Calculated properties

In7AlS8 (space group Pm) by r²SCAN+rVV10 -> hydrogenic acceptor binding energy 43.7 meV, effective acceptor Bohr radius aA 11.7 Å, hydrogenic donor ionization energy ED 31.4 meV, hydrogenic donor radius 16.2 Å, total (electronic + ionic) dielectric constant ε0 for screening of a point charge 13.9
PbSn3O8 (space group P2/m) by r²SCAN+rVV10 -> formation energy per atom -1.71 eV atom⁻¹
La2GaN3 (space group C2/c) by r²SCAN+rVV10 -> compression modulus 137 GPa
Sr3Ag9S8 (space group Pc) by r²SCAN -> formation energy per atom -0.78 eV atom⁻¹
(310) ordered Ba0.75Sr0.25O surface (space group Pm-3m) by r²SCAN -> γ_surf 0.56 J/m^2
(10-11) K11Zr24N36 surface (space group P-31m) by r²SCAN -> γ_surf 1.71 J/m^2
SbAsTe3 (space group R3m) by rev-vdW-DF2 -> volume per atom 30.4 Å³/atom
Cs2Ge2Se5 (space group I-42m) by r²SCAN+rVV10, without spin-orbit coupling, over all directions -> me* 0.92 mₑ
BaSnTeIF (space group P4/nmm) by optB86b-vdW -> net spin moment 0.00 Bohr magnetons per atom
Sr2HfSe4 (space group Pbca) by r²SCAN+rVV10 -> G 19 GPa, Young's modulus 50 GPa
Rb2MoS4 (space group Pnma), (102) surface by r²SCAN+rVV10 -> γ_surf 0.26 J/m^2
HfSn3 (space group P42/mnm) by GGA-PBEsol -> formation energy per atom -0.13 eV atom⁻¹
ZnV2O6 (space group C2/m) by HSE06 -> formation energy per atom -2.21 eV atom⁻¹
CsTa4Si8N16 (space group P-6m2) by r²SCAN+rVV10 -> density 5.68 g/cm3, ΔE vs. competing phases 53 meV atom⁻¹, cohesive energy (E_coh) 6.43 eV atom⁻¹
ordered MgSe0.5S0.5 (space group R-3m) by the study of doping limits (r²SCAN+rVV10, against HSE06's band edges) -> p-type pinning energy relative to the VBM -0.20 eV, EC − EF at the n-type doping limit -0.11 eV, larger of the n-type and p-type doping limits -0.11 eV
Ag3Mg2TaO6 (space group P63/mcm) by HSE06 -> calculated lowest direct bandgap 2.94 eV